Simulation summary

HSE06@PBE run on Mg3Al2N4 (space group C2/c) finished: calculated energy band gap = 4.05 eV
PBE run on WPt3Si4 (tungsten platinum silicide) (space group Pm, no. 6) finished: E_form = -0.50 eV per atom